Computed values

According to SevenNet-0+D3(BJ) (machine-learned potential), C₁₀H₁₀Br₂N₂ (P1̄) has a min. optical phonon freq. at Γ (imag. as negative) of 62.98 cm^-1.
According to rVV10, C₅H₇N₃O₃ (P2₁/c) (at 2 gigapascals) has a min. optical phonon freq. at Γ (imag. as negative) of 38.86 cm^-1.
At the GGA-PBEsol level, CuLa₂LiO₂S₂ (P4̄m2) shows a min. optical phonon freq. at Γ (imag. as negative) of 75.36 cm^-1, an average high-frequency dielectric constant of 6.523, a direction-averaged n(0) of 2.554 and a birefringence Δn (ne − no) of -0.132.
According to MACE-MPA-0 (machine-learned potential), AlW₆Ti (P4/mmm) has a min. optical phonon freq. at Γ (imag. as negative) of 102.3 cm^-1.